YCu9Si2 (I41/amd) by r2SCAN meta-GGA => resistivity–mean free path product along the worst axis 13.8 ×10⁻¹⁶ Ω m²
monoclinic LuRhF7 (P21, #4) by r2SCAN meta-GGA => Nv at 300 K 6.9e+20 per cm³, VB1–VB2 splitting in the spin channel of the VBM 0.00 eV, energy separation between the spin-up and spin-down valence-band maxima 0.27 eV
TaVGe (P4/nmm) by r2SCAN meta-GGA => electric field gradient (EFG) Vzz at tantalum nuclei -16.4 ×10²¹ V/m², electric field gradient asymmetry η at the tantalum nucleus 0.00, magnitude of the Ta quadrupole coupling constant 1258 MHz, highest NQR transition frequency for Ta 270 MHz, electric field gradient (EFG) Vzz at vanadium nuclei 1.87 ×10²¹ V/m², electric field gradient asymmetry η at the vanadium nucleus 0.00
Rb4V6O12(TeO6)(TeO3)2 (R-3c) by r2SCAN meta-GGA => effective mass of holes in the a–b plane 17 mₑ, hole eff. mass (c direction) 20 mₑ
monoclinic BaPdZn11 (C2/m, #12) by r2SCAN meta-GGA => reflectance (λ = 450 nm) 69 %, reflectance (λ = 550 nm) 71 %, reflectance (λ = 633 nm) 70 %, reflectance (λ = 650 nm) 70 %
monoclinic SnRuTe (P21/c, #14) by r2SCAN meta-GGA => energy separation between the two highest valence bands 0.00 eV
orthorhombic PdIn5 (Pmma, #51) by r2SCAN meta-GGA => intraband plasma frequency 5.55 eV, root mean square (RMS) electron velocity on the Fermi surface 8.99 ×10⁵ m/s, resistivity–mean free path product (ρλ) 15.3 ×10⁻¹⁶ Ω m², lowest free-carrier plasma energy 4.56 eV, Drude plasma energy (maximum over directions) 6.34 eV, figure of merit ρλ along the optimal transport axis 12.4 ×10⁻¹⁶ Ω m²
monoclinic FeSeS (P21/c, #14) by r2SCAN meta-GGA => C44 104 GPa, C55 96.1 GPa, C66 115 GPa, C15 7.9 GPa, C25 0.0 GPa, C35 -10.1 GPa
monoclinic Na3LiZnFeO6 (C2, #5) by r²SCAN+U => E_f -1.55 eV per atom
orthorhombic CsPbInF6 (Imma, #74) by r2SCAN meta-GGA => CBM effective mass 1.00 mₑ
tetragonal Ca2NiZn3Ga4 (P-4m2, #115) by r2SCAN meta-GGA => DOS at the Fermi level 0.41 per eV per atom
tetragonal Sc8Hf (I4/mmm, #139) by r2SCAN meta-GGA => average atomic basin volume of scandium from Bader analysis 21.0 Å^3, average atomic basin volume of hafnium from Bader analysis 54.4 Å^3
tetragonal Sr2Pd3AuGa4 (P-4m2, #115) by r2SCAN meta-GGA => small-sphere absorption in water over the 400–700 nm range 34 μm²/μm³, small-sphere absorption in water over the 700–1350 nm range 3.7 μm²/μm³
hexagonal HfTiCAs (P63mc, #186) by r2SCAN meta-GGA => K0 177 GPa
orthorhombic Y2FePuO8 (Cmmm, #65) by r²SCAN+U => electron density-of-states effective mass 20 mₑ, CB effective density of states at 300 K 2.2e+21 per cm³, spacing of the two lowest conduction bands in the spin channel of the CBM 0.05 eV, hole effective mass mp* 3.3 mₑ, mh* (DOS) 4.1 mₑ, Nv at 300 K 2.1e+20 per cm³
monoclinic Sc6CoZn3 (P21/m, #11) by r2SCAN meta-GGA => μ0M 0.041 T, spin polarisation at the Fermi level 34 %